First-principles data

Task: estimate the DFT (r2SCAN) result for Ca2CuZn2P3 in P63/mmc (at 300 K).
Answer: frequency below which heat is carried (50%) 66 cm-1 and frequency below which heat is carried (90%) 127 cm-1

Q: What does DFT (r2SCAN) give for CuGeO3 in No. 14 (T/K = 600)?
A: The frequency below which heat is carried (50%) is 81 cm-1 and the frequency below which heat is carried (90%) is 235 cm-1.

Task: estimate the DFT (r2SCAN) result for lithium niobate-type TiMgO3 (T/K = 300).
Answer: frequency below which heat is carried (50%) 114 cm-1 and frequency below which heat is carried (90%) 273 cm-1

Task: estimate the r2SCAN+rVV10 result for CaSr3S4 in No. 65 (T/K = 600).
Answer: frequency below which heat is carried (50%) 54 cm-1 and frequency below which heat is carried (90%) 137 cm-1